crystal & space group & case & measured & functional & remark & result \\
\hline
wurtzite GaN co-doped with Mg (16.7% of cation sites) and Zr (16.7% of cation sites) & - & uniform switching path through layered-hexagonal, (0001) film, ε$_{biax}$ = +2%, one quasirandom Ga$_{32}$Mg$_{8}$Zr$_{8}$N$_{48}$ cell & - & DFT-LDA & the same calculation in r2SCAN+rVV10 missed its lab check; real films switch at far lower fields & forward intrinsic coercive field (maximum-slope estimate from the switching path) 20.3 MV/cm; homogeneous-switching coercive field from the path's steepest slope, backward 20.3 MV/cm \\
aqueous conversion of [WF3(OH)2(H2O)]⁻ (octahedral, triplet) to [WF3(OH)2]⁻ (trigonal bipyramidal, triplet) & - & water in the balanced reaction taken as liquid & - & r2SCAN-D4/SMD//B3LYP-D4 with no outer waters & not checked against measurements; a species may have a lower form & standard Gibbs energy change (ΔG°, 25 °C) 14.7 kJ/mol \\
zinc(II) selenide (ZnSe) & - & P-on-Se substitution (P$_{\mathrm{Se}}$), spin state with total moment 1 μB for defect charge 0 and 0 μB for defect charge -1 & ZnSe (F-43m): defect level above the valence band 600 meV (for P, deep acceptor level), defect level above the valence band 90 meV (for P, shallow acceptor, approximate) & DD-r2SCAN & - & transition level ε(-1/0) measured from the VBM 0.50 eV; transition level ε(-1/0) measured down from the CBM 2.31 eV \\
aqueous conversion of [Ce(C6H8N3O2)(H2O)7]²⁺ (tricapped trigonal prismatic, doublet, ligand bound by 1 amine N and 1 carboxyl O, protonated at ring N) to [Ce(C6H8N3O2)(H2O)5]²⁺ (square antiprismatic, doublet, ligand bound by 1 amine N, 1 carboxyl O and 1 ring N, protonated at ring N) & - & balanced by liquid water; ligand, in any protonation state: L-histidinate & - & PBE0-D3(BJ)/SMD//B3LYP-D4 with no outer waters & not checked against measurements & standard Gibbs energy change (ΔG°, 25 °C) -13.0 kJ/mol \\
clean Ta(110) surface & - & surface Ta atom (bonded to 10 Ta, and to 5 C of the adsorbate; level with the adsorbate-free surface's top heavy atom) beside intact adsorbed HfCp(NMe2)3, surface concentration Γ = 0.81 nm⁻² & - & RPBE ΔSCF on r2SCAN+rVV10 geometries & its lab check passed, but had no case like this; partly dissociated, with a bond stretched by over 18% & Ta 4f7/2 core-level binding energy (CLBE, Fermi-level reference, aligned to one measured peak) 22.09 eV; tantalum 4f7/2 core-electron binding energy shift (ΔCEBE) from the same level in the substrate 0.52 eV \\
3C-silicon carbide & - & Cr-on-Si substitution (Cr$_{\mathrm{Si}}$), 1 × 10²⁰ cm⁻³ defects in the +1 charge state, 1 unpaired electron each, excluding scattering by free carriers & - & r2SCAN + T-matrix and Boltzmann transport & this method missed its lab check on dopants that give free carriers; the defect's scattering is probably a little low; leaves out scattering by the defect's spin or reorientation; may not be converged in the phonon mesh & reduction in lattice thermal conductivity at room temperature 44 %; defect-induced thermal resistivity at room temperature 1.6 m K/kW \\
unbroken Ga-O bond near the interface between amorphous SiO$_{2}$ and β-Ga$_{2}$O$_{3}$($\bar{2}$01) & - & 0.0 Å into the β-Ga2O3 from interface 1, total charge 0, reaction: Ga-O + HF → Ga-F + H-O & - & HSE06 hybrid DFT & one path at one site in one model; a route with other bond changes is lower; may include a change elsewhere in the stack; not checked against measurements & E$_{TS}$ − E(site⁰) − E(HF, gas) 1.50 eV \\
the reaction N2* → 2 N* on Ru(10-15) precovered with 8.9 NH per nm² & - & 1.35 nm² cell & - & harmonic transition-state theory on rev-vdW-DF2 & this method missed its lab check on clean surfaces' barriers; the barrier may be too high, as the path starts above the reactants' lowest state & log10(k$_{1}$/s⁻¹), forward step, T = 200 °C 1.9; log10(k$_{1}$/s⁻¹), forward step, T = 300 °C 3.6; log10(k$_{1}$/s⁻¹), forward step, T = 400 °C 4.8; log10 of the probability of reaction per impinging gas molecule at 300 °C, provided the layer does not block it -10.7 \\
aqueous hydrolysis of the silicon–nitrogen bond by H2O in silicon nitride modeled as the SiF3-NHSi(OH)3 cluster & - & 3 further explicit waters, in pure water, associative path & - & ωB97M-V/SMD//B3LYP-D4 & this method missed its lab check & Gibbs free energy change from the separated reactants to the product complex at 25 °C -49.0 kJ/mol \\
a Si dangling bond (backed by three Si) near the interface of HfO2 on Si(001) & - & 0.7 Å into the Si from interface 2, the lower (001) face of Si against HfO2, total charge 0, reaction: Si-H → bare Si + H on a nearby anion & - & HISS & one path at one site in one model; the atom ends bonded to another, not bare; the same calculation in HSE06 missed its lab check & energy of the transition state relative to the final state 1.11 eV; reaction energy, ΔE 0.35 eV \\
m-hafnia & - & S–C complex (S$_{\mathrm{O}}$–C$_{\mathrm{O}}$), ground-state structure at each charge state q & - & r2SCAN meta-GGA & the supercell may bias an open shell's anisotropy; not checked against measurements & min eig(P$_{ij}$), elastic dipole tensor, q = +1, E$_{F}$ − E$_{VBM}$ = 0 (positive for expansion) 2.0 eV; middle eigenvalue of the elastic dipole tensor, charge state +1, E$_{F}$ at the valence band maximum (positive for lattice expansion) 11.3 eV; P$_{1}$ in the +1 charge state for E$_{F}$ = E$_{v}$ (elastic dipole principal values ordered P$_{1}$ ≥ P$_{2}$ ≥ P$_{3}$, positive for dilatation of the crystal) 16.1 eV \\
the reaction Co(tmeda)Cl2* → CoCl2* + tmeda* on Co/Si-terminated CoSi2(110) & - & tmeda: tetramethylethylenediamine & - & optB88-vdW//rev-vdW-DF2 & the same calculation in rev-vdW-DF2 missed its lab check; the path may rise further; only an estimate, as no saddle converged & reaction barrier measured from the adsorbed reactant 0.70 eV; transition-state level on the energy profile, with the gas-phase reactant as zero -1.73 eV \\
the gas-phase dissociative ionization e⁻ + Zr(OMe)4(NCMe) → Zr(OMe)4⁺ + MeCN + 2 e⁻ & - & NCMe: acetonitrile & - & ωB97M-V//ωB97X-D3(BJ) & not checked against measurements & thermodynamic threshold energy at 0 K 9.28 eV \\
HfZrO4 & Pc & Co on Hf's site, polar orthorhombic phase, Hf and Zr in alternate (001) planes, charge -1, spin 2, about C1 symmetry, nucleus: Co with 6 O at 1.86 to 2.22 Å, part of the defect and with the most spin & - & PBEsol on HSE06 geometries & not checked against measurements & e²Qq/h (⁵⁹Co) 157 MHz \\
amorphous phase of In-Ga-Zn-O with 2:1:2 cation stoichiometry & - & O atom (bonded to 3 In; 3.69 Å from the defect) at interstitial H (charge +1; as a hydroxyl; nearest metals In at 2.6 Å, Zn at 2.7 Å, In at 2.7 Å, Ga at 2.7 Å and In at 3.0 Å) & - & r2SCAN meta-GGA & not checked against measurements; a learned potential made the glass; without the cell's charged background, about 0.2 eV higher per unit of positive charge; with the core hole its sign may differ & ΔE$_{B}$(O 1s, initial state) with respect to the pristine-film O average -0.40 eV; defect-induced initial-state shift in the O 1s binding energy of the same atom 0.09 eV \\
Rh(100): C$_{2}$H$_{6}$* → 2 CH$_{3}$* & - & - & - & harmonic transition-state theory on rev-vdW-DF2 & this method missed its lab check on barriers & log10(k$_{1}$/s⁻¹), forward step, T = 200 °C -4.6; log10(k$_{1}$/s⁻¹), forward step, T = 300 °C -1.8; log10(k$_{1}$/s⁻¹), forward step, T = 400 °C 0.2; log10 of the reverse rate coefficient in s⁻¹ per surface site at 300 °C, for unit coverages of the reacting species -1.0; log10 of the probability of reaction per surface impingement from the gas at 300 °C -13.3 \\